## Cs3Cl2Br (space group No. 164), Se substitutional on Br (Se_{Br}), 1 in 4
DFT (PBEsol) results
net spin moment of the cell: 1 μB
largest spin moment on one atom: 0.839 μB

## KPbF2Br (space group Cmcm), (100) surface, 8.9 Å film
DFT (PBEsol) results
ionization energy: 6.20 eV

## YGe (space group No. 141), (001) face, 5.3 Å film
HSE06 hybrid DFT results
remark: doubtful
density of states within about 0.2 eV of the Fermi level: 0.540 states/eV per atom

## PbSi2Ge3 (space group No. 20)
rVV10 results
calculated band gap: 0.00 eV